Simulation summary

LC-ωPBE-D3(BJ)/SMD//B3LYP-D4 predicts that Ge-H bond oxidation by H2O2 in water (SiGe cluster model Ge(GeH3)(SiH3)2-H) (3 further explicit waters, etchant at 1 mol/L, one-step oxidation) (remark: this method missed its lab check; the change with temperature is unreliable; B3LYP-D4 and ωB97M-V disagree, so the saddle may be misplaced; ωB97M-V's barriers for Ge and SiGe are far above those from measured etch rates) has a log10 of the Eyring rate per bond in s⁻¹ (80 °C, 1 mol/L of etchant) of -15.5.

PBEsol ΔSCF on r²SCAN+rVV10 geometries gives a surface Ge atom (bonded to 3 Ge, and to N of the adsorbate; 1.8 Å below the adsorbate-free surface's top heavy atom) beside reacted Hf(NMe2)4 (turned into C8H24ClHfN4 (with Cl from the slab, on Ge)) on Cl-covered Ge(100)-p(2×1) with all dimers doubly occupied (one Cl per dimer Ge) (coverage 0.78 per nm²) (remark: its lab check passed, but had no case like this; a 3p hole stands in for the 3d one; other products may be lower; less sure, as electrons probably drifted into a level that the hole pulls down) a core-level Ge 3d5/2 binding energy (from the vacuum level of the adsorbate-free surface, calibrated to one measured line) of 35.61 eV and a core-level Ge 3d5/2 binding-energy shift (relative to the substrate's own line) of 0.41 eV.

r2SCAN predicts that B at an interstitial site in AuAl2 (gold dialuminide) in Fm-3m, #225 (most stable site, B takes a site of Au and pushes that atom out, B next to 8 Al, host Au displaced off the lattice sites) (remark: rough, from a coarse k-mesh) has a relaxation volume of -5.3 Å³.

ωB97M-V/C-PCM//B3LYP-D4 gives H2O2-induced Ge–Si bond oxidation in aqueous medium for a cluster mimicking SiGe beneath a native oxide film (Ge(OSiH3)(SiH3)2-SiH3) (3 further explicit waters, etchant at 1 mol/L, multistep oxidation) (remark: this method missed its lab check; the change with temperature is unreliable; ωB97M-V's barriers for Ge and SiGe are far above those from measured etch rates) a log10 of the Eyring rate per bond in s⁻¹ (80 °C, 1 mol/L of etchant) of -4.0.

HSE06 gives the complex formed by Li at the Mg position and Ti at the Mg position in MgO (magnesium monoxide) in Fm-3m, #225 (charge 0, spin 1/2, about Cs symmetry, nucleus: Mg with 6 O at 2.07 to 2.13 Å, 2.96 Å from the atom with the most spin, mean of 2 alike) a quadrupole coupling eQVzz/h of ²⁵Mg of -1.29 MHz, a field-gradient asymmetry η of 0.25 and a net spin on the atom (in its Voronoi cell) of 0.002 electrons.

one-shot HSE06 on r²SCAN+rVV10 orbitals and geometries gives a freestanding corundum-type Al2O3 (α phase, R-3c) nanosheet with (0001) faces and a thickness of 7 cation layers (indexed on a 4.8 × 4.8 × 13.0 Å cell, 2×2 cell, bare, doped with 2 Ca for Al and 1 O vacancy per 78 Å² cell, dopants in the second cation layer) (remark: not checked against measurements; the k-mesh can miss a band edge) an ionisation energy (face near the dopants) of 6.71 eV, an ionisation energy (far face) of 6.99 eV, an electron affinity (face near the dopants) of 1.28 eV, an electron affinity (far face) of 1.56 eV and a calculated band gap (counting any surface states) of 5.43 eV.

r²SCAN ΔSCF on r²SCAN+rVV10 geometries gives a C atom (bonded to 3 H and C; one of 3 alike) of intact adsorbed GaEt3 on amorphous Al2O3 surface with F at an areal density of 7.2 atoms/nm² (coverage 0.90 per nm²) (remark: not checked against measurements; one small patch, and a learned potential made the glass; the surface is metastable, as it has a lower form; a bond of the surface opens) a core-level C 1s binding-energy shift (relative to C bonded to 3 H and C in gaseous GaEt3) of 0.45 eV, an initial-state part of the C 1s shift (relative to C bonded to 3 H and C in gaseous GaEt3) of 1.19 eV and a final-state (screening) part of the C 1s shift (relative to C bonded to 3 H and C in gaseous GaEt3) of -0.74 eV.

harmonic transition-state theory on RPBE//rev-vdW-DF2 predicts that CH3CH2OH* → CH3CHOH* + H* on acac-precovered Rh(111) (1.9 acac/nm²) (1.57 nm² cell, acac: acetylacetonate) (remark: the reactant is unbound in this method, so this means little) has a log10 of the forward rate constant in s⁻¹ (200 °C) of 3.2, a log10 of the forward rate constant in s⁻¹ (300 °C) of 4.9 and a log10 of the forward rate constant in s⁻¹ (400 °C) of 6.0.

ωB97M-V//ωB97X-D3(BJ) predicts that the protolytic cleavage of a ligand from PtCl2(CO)2 by (CH3)2NNH2 yielding Pt(CH3N(CH3)NH)Cl(CO)2 and HCl in the gas phase (remark: this method missed its lab check on activation energies) has an activation enthalpy at 298 K (from separated reactants, singlet path) of 141.6 kJ/mol.

ωB97M(2) with measured sublimation enthalpies predicts that the reaction 3 MoO2Br2(g) + 8 HCOOH(g) → Mo(s) + 2 MoOBr3(g) + 8 CO2(g) + 4 H2(g) + 4 H2O(g) (remark: the same calculation in ωB97M-V missed its lab check) has a reaction enthalpy at 298 K of -1.35 eV.

r²SCAN with semicore states predicts that a Zn atom (bonded to 5 O at 1.91 to 2.27 Å) in amorphous gallium-zinc oxide (1:5 Ga:Zn) (defect-free, quenched sample 5) (remark: such values missed their lab check; a learned potential made the glass) has a quadrupole coupling C_Q of ⁶⁷Zn of -28.4 MHz.

r2SCAN gives CdSe (cadmium(II) selenide) in F-43m, #216 (in tension along [100], other stresses relaxed) a transverse strain (perpendicular to the load and to [010], at 1% tensile strain) of -0.4 %, a transverse strain (perpendicular to the load and to [010], at 2.5% tensile strain) of -1.1 %, a transverse strain (perpendicular to the load and to [010], at 5% tensile strain) of -2.1 %, a transverse strain (perpendicular to the load and to [010], at 7.5% tensile strain) of -3.0 %, a transverse strain (perpendicular to the load and to [010], at 10% tensile strain) of -4.0 % and a transverse strain (perpendicular to the load and to [010], at 12.5% tensile strain) of -4.9 %.

PBEsol ΔSCF on r²SCAN geometries gives B on Al's site next to Hf on Al's site in wurtzite AlN in P63mc (charge +1, atom: Hf with 5 N at 2.02 to 2.87 Å, part of the defect) (remark: such values missed their lab check, which had only other elements; the frozen core may make Hf's shifts 10 to 20% too large) a core-level Hf 4f binding-energy shift (relative to Hf on Al's site at charge +1) of -0.01 eV.

r²SCAN+rVV10 predicts that a bilayer of PtSSe (Se-Pt-S from the bottom) on PtSSe (S-Pt-Se from the bottom) in AbC BcA stacking (sites lettered from the bottom, anions in capitals) (remark: not checked against measurements) has a calculated band gap of 1.33 eV.

LC-ωPBE-D3(BJ)/SMD//B3LYP-D4 gives HF2⁻-mediated Ge–O bond breaking with NH4⁺ participation in the GeO2 model compound Ge(OH)3-OGe(OH)3 in water (3 further explicit waters, etchant at 1 mol/L, its parts already together, associative path) (remark: this method missed its lab check) a Gibbs energy of the reactant complex relative to the separated reactants (25 °C) of 5.3 kJ/mol.

r²SCAN with semicore states gives an O atom (bonded to 3 In and 1 Zn at 2.06 to 2.37 Å) in amorphous indium-zinc oxide (2:1 In:Zn) (defect-free, quenched sample 6) (remark: such values missed their lab check; a learned potential made the glass) a quadrupole coupling C_Q of ¹⁷O of 2.46 MHz.

ωB97X-D3(BJ) gives the formation of Al(CH2)(CH3)2 and OH from Al(CH3)3 and a free O atom via gas-phase abstraction a reaction entropy at 298 K and 1 bar of 31.1 J/(mol K) and a zero-point contribution to the reaction enthalpy of -10.3 kJ/mol.

HISS predicts that the complex formed by W at the Hf position and the O vacancy in monoclinic hafnium(IV) oxide in P21/c, #14 (on the O site with 4 Hf neighbours at a mean 2.20 Å, net spin 1 μB at charge +1 and 2 μB at charge 0) has a mass-weighted displacement ΔQ between the charge states (+1/0) of 2.01 amu^½ Å and a largest displacement of an atom between the charge states (+1/0) of 0.09 Å.

optB88-vdW//rev-vdW-DF2 gives AlH(N(CH3)2)2 adsorbed on Al/Cu-terminated θ-CuAl2(101) (remark: the same calculation in rev-vdW-DF2 missed its lab check) an adsorption energy (negative if bound) of -2.41 eV and a formation energy (against Al(s), CH4(g), NH3(g) and H2(g)) of 0.97 eV.

PBEsol on HSE06 geometries predicts that the complex formed by F at the O position and the O vacancy in A-lanthanum sesquioxide (charge -3, spin 1, on the O site with 6 La at a mean 2.73 Å and the O site with 4 La at a mean 2.39 Å, about C1 symmetry, nucleus: La with 5 O at 2.36 to 3.12 Å and 1 F at 2.94 Å, 3.84 Å from the atom with the most spin) (remark: the ground state is unsure) has a net spin on the atom (in its Voronoi cell) of 0.221 electrons.

r2SCAN gives a Zn atom (neighbours O at 1.93, 1.93 and 2.08 Å; nearest metal Ga at 2.81 Å; 2.14 Å from the defect) at an O vacancy with one H 2.0 Å away (charge 0; as H on metal; the missing O was bonded to 2 Ga and 1 Zn; the metals nearest to the vacant site are Ga at 1.6 Å, Zn at 2.1 Å, Ga at 2.3 Å, Ga at 3.1 Å and Zn at 3.1 Å) in amorphous 1:2:1 indium-gallium-zinc oxide (remark: not checked against measurements; a learned potential made the glass; the isotropic part lacks core polarization; this form is never the stable one in HSE06) an isotropic ⁶⁷Zn hyperfine coupling of 225 MHz, a principal ⁶⁷Zn hyperfine value (smallest in size) of 213 MHz, a principal ⁶⁷Zn hyperfine value (middle in size) of 217 MHz and a principal ⁶⁷Zn hyperfine value (largest in size) of 244 MHz.

PBE0-D3(BJ)/SMD//B3LYP-D4 gives the Si(SiH3)(OH)2-H + H2SO5 reaction (aqueous Si-H oxidation, cluster model of Si) (3 further explicit waters, etchant at 1 mol/L, its parts already together, multistep oxidation) (remark: this method missed its lab check) a Gibbs energy of the reactant complex relative to the separated reactants (25 °C) of 10.2 kJ/mol, a Gibbs energy of the first transition state relative to the separated reactants (Si-O forms and H transfer, 25 °C) of 56.2 kJ/mol, a Gibbs energy of the intermediate relative to the separated reactants (adduct, 25 °C) of 41.2 kJ/mol, a Gibbs energy of the second transition state relative to the separated reactants (H-O forms, Si-H breaks, O-O breaks and 2 H transfers, 25 °C) of 74.3 kJ/mol and a Gibbs energy of the product complex relative to the separated reactants (25 °C) of -449.7 kJ/mol.

harmonic transition-state theory on optB88-vdW//rev-vdW-DF2 gives the reaction CH2NH2* → CH2NH* + H* on Al-terminated NiAl(100) (remark: the same calculation in rev-vdW-DF2 missed its lab check on barriers) a log10 of the forward rate constant in s⁻¹ (200 °C) of 5.6, a log10 of the forward rate constant in s⁻¹ (300 °C) of 6.9, a log10 of the forward rate constant in s⁻¹ (400 °C) of 7.8 and a log10 of the backward rate constant in s⁻¹ (300 °C, per site at unit coverages) of 0.8.

r²SCAN+rVV10 predicts that ethyl mercaptan (C2H5SH) on a bare (100)-oriented ZrN substrate (coverage 0.73 per nm², intact) has a deformation energy of the surface of 0.04 eV, a deformation energy of the adsorbate of 0.04 eV, an interaction energy of the deformed adsorbate and surface of -1.04 eV and a nonlocal dispersion term of the adsorption energy of -0.34 eV.